{"compound": "Xe", "space_group": "P63/mmc", "method": "DFT-LDA", "ΔE vs. FCC [meV atom⁻¹]": -0.04}